Task: estimate the HSE06 result for H interstitial near the amorphous Al2O3/amorphous SiO2 interface (5.1 Å inside a-SiO2 from interface 1, coordinated by 1 O (q = +1) or 1 Si (q = -1)) (remark: one site in one model; shallow levels aren't counted; its depth differs with its charge).
Answer: stable charge with the Fermi level at the VBM of amorphous Al2O3 1 e and stable charge with the Fermi level at the CBM of amorphous Al2O3 -1 e